- single Cl-for-O substitution in a low-density model of amorphous InGaZnO4 at 5.24 g/cm³, in place of an O atom that was bonded to Zn at 1.99 and 2.00 Å and In at 2.05 and 2.16 Å, Fermi level at the bottom of the conduction band, with 1/2 Cl2 and 1/2 O2 as references: r²SCAN (remark: a learned potential made the glass; not checked against measurements; one site in one model; the ion has left its site, so it's more like an interstitial near a neutral vacancy; in a larger cell the conduction band may take its electrons) formation energy in charge state -1 2.81 eV
- amorphous 3:1:1 indium-gallium-zinc oxide, O atom (bonded to 3 In and 1 Ga at 1.95 to 2.18 Å), defect-free quenched configuration #3: r2SCAN with semicore states (remark: such values missed their lab check; a learned potential made the glass) ¹⁷O quadrupole coupling C_Q (eQV_zz/h) 2.33 MHz
- tetragonal HfSiO4 (I41/amd), B-on-Si substitution (BSi): DD-RSH-CAM (remark: the carriers may be the host's own; a charge may not be stable; this method missed its lab check) (+1/+2) charge transition level above the VBM 1.51 eV, (+1/+2) charge transition level below the CBM 7.35 eV, (0/+1) charge transition level above the VBM 2.13 eV, (0/+1) charge transition level below the CBM 6.73 eV
- orthorhombic PdF2 (Pbca): rev-vdW-DF2 (remark: open d shells are described poorly without a U) energy change on transforming this structure into a P42/mnm polymorph 0.005 eV per atom
- SrHfO3 (perovskite, 8 f.u.) with 1 Sc-for-Hf and 1 Ta-for-Hf substitutions, most favorable arrangement found, cell and ions relaxed, space group P-1, referred to pseudo-cubic axes a ≤ b ≤ c: r2SCAN+rVV10 (remark: not checked against measurements) cell parameter a 4.061 Å, b 4.063 Å, cell length c 4.064 Å, volume per formula unit 67.06 Å³, mean metal–anion–metal bridging angle between octahedra 158.3 deg, largest cell-angle deviation Δθ_max from 90° 0.2 deg
- gas-phase dissociation c-C4H2F6 → C4H2F5 (SMILES F[C]1CC(F)(F)C1(F)F) + F, parent molecule: 1,1,2,2,3,3-hexafluorocyclobutane: B2GP-PLYP-D3(BJ)//ωB97X-D3(BJ) (remark: not checked against measurements) bond dissociation energy at 0 K 4.96 eV
- Si(100)-(2×1), with one H on each dimer atom, F atom (in C4F5; bonded to C; F-C 1.36 Å) of reacted hexafluorobutadiene (split into C4F5 (on Si) and F (on Si)), coverage 0.85 per nm²: HSE06 ΔSCF on r2SCAN+rVV10 geometries (remark: its lab check passed, but had no case like this; other products may be lower) F 1s BE (vs. E_vac of the adsorbate-free surface, one-point calibration to experiment) 691.78 eV
- wurtzite-structure AlN containing 25 at.% calcium and 12.5 at.% tantalum relative to total cations, 0 GPa, Al30Ca12Ta6N48 quasirandom supercell, single configuration: HSE06 (remark: not checked against measurements) unit-cell parameter a 3.315 Å, c-axis length 5.205 Å